With r2SCAN meta-GGA, we obtain for a Si vacancy with added 3 H near the interface of amorphous SiO$_2$ on amorphous InGaZnO$_4$ (z = 1.8 Å into amorphous SiO$_2$, with z = 0 at interface 1) (remark: one site in one model; includes a wider rearrangement of the stack; an unsure charge correction; not checked against measurements) a BE (positive if bound) vs. 3 separate interstitial H 4.1 Å into a-SiO$_2$, E$_F$ at the a-InGaZnO$_4$ gap centre of 4.49 eV and a binding energy (positive if bound) relative to 3 separate atoms of interstitial H 4.1 Å into the amorphous SiO$_2$, Fermi level at the CBM of amorphous InGaZnO$_4$ of 6.41 eV.